First-principles data

r²SCAN+rVV10 run on CsTmCoS3 [Cmcm], at 600 K finished: lattice heat conductivity = 1.3 W/mK, monoisotopic lattice thermal conductivity = 1.3 W/mK, κ_lat (grain size 100 nm) = 1.1 W/mK, lattice component of thermal diffusivity = 0.80 mm²/s, volumetric specific heat at constant volume = 1.59 MJ/(m³ K), C_v-weighted anharmonic phonon linewidth as % of frequency = 3.4
r²SCAN run on IrPTe [#198] finished: average on-site force constant of Ir = 290 N/m, average on-site force constant of P = 228 N/m, average on-site force constant of Te = 246 N/m
r²SCAN run on D022 VAl3 [I4/mmm], at 300 K (remark: metallic, and in good metals electrons carry most of the heat; the lattice part leaves out scattering by electrons, so may be too high) finished: lattice heat conductivity = 43 W/mK, monoisotopic lattice thermal conductivity = 43 W/mK, κ_lat (grain size 100 nm) = 29 W/mK, lattice component of thermal diffusivity = 18 mm²/s, volumetric specific heat at constant volume = 2.45 MJ/(m³ K), C_v-weighted anharmonic phonon linewidth as % of frequency = 0.35
HSE06 with spin–orbit coupling run on Cd3ZnTe4 (cadmium zinc telluride) [#121] finished: intrinsic a-axis thermopower at 900 K = -517 μV K⁻¹, Seebeck coefficient S_c of the undoped material at 900 K = -504 μV K⁻¹
r²SCAN+rVV10 and r²SCAN run on copper(I) tetrathiomolybdate [#111] finished: maximum e_33 over all directions = 0.06 C m⁻², largest longitudinal piezoelectric charge coefficient = 2.1 pC/N, highest piezoelectric d constant for shear deformation = 3.7 pC/N, magnitude of the hydrostatic piezoelectric strain constant = 0.0 pC/N, largest longitudinal open-circuit electric field per unit uniaxial stress = 36.0 mV m/N, largest electromechanical coupling k_t² = 0.1 %
r²SCAN+rVV10 run on tetraindium tritelluride [#58] finished: phonon free energy at 50 K = 15 meV/atom, phonon free energy at 100 K = 5 meV/atom, phonon free energy at 200 K = -28 meV/atom, phonon free energy at 298 K = -74 meV/atom, phonon free energy at 600 K = -259 meV/atom, phonon free energy at 1000 K = -564 meV/atom
r²SCAN with spin–orbit coupling run on CaAgAs (calcium silver arsenide) [#189] (remark: The undoped crystal's own electrons and holes change the coefficient by 10 μV/K or more up to 10¹⁸ per cm³ at 300 K, up to 10¹⁹ at 600 K and up to 10¹⁹ at 900 K, and the second set's often at heavier doping and lower temperature too. Those values hang on the gap, and on giving electrons and holes the same relaxation time. r2SCAN usually makes a gap too narrow. HSE06 gives these bands a gap of 0.07 eV) finished: Seebeck coefficient S of the undoped material at room temperature = 37 μV K⁻¹, Seebeck coefficient S of the undoped material at 600 K = 32 μV K⁻¹, Seebeck coefficient S of the undoped material at 900 K = 26 μV K⁻¹
r²SCAN with spin–orbit coupling run on Sc3RhC4 (scandium rhodium carbide) [#12], CB electrons (remark: The undoped crystal's own electrons and holes change the coefficient by 10 μV/K or more up to 10²¹ per cm³ at 300 K, up to 10²¹ at 600 K and up to 10²¹ at 900 K, and the second set's often at heavier doping and lower temperature too. Those values, of which some even have their sign reversed, hang on the overlap, and on giving electrons and holes the same relaxation time. r2SCAN can close a real gap) finished: peak τ-scaled power factor σS²/τ at room temperature = 1.3 ×10¹⁰ W/(m K² s), peak τ-scaled power factor σS²/τ at 600 K = 0.69 ×10¹⁰ W/(m K² s), peak τ-scaled power factor σS²/τ at 900 K = 0.0024 ×10¹⁰ W/(m K² s)